DFT results

HSE06 gives ordered Zn0.6Cd0.4S0.8Se0.2 in #1 an enthalpy of mixing ΔH_mix from the I-4 end members Cd5S4Se and Zn5S4Se of 7.760 meV per atom.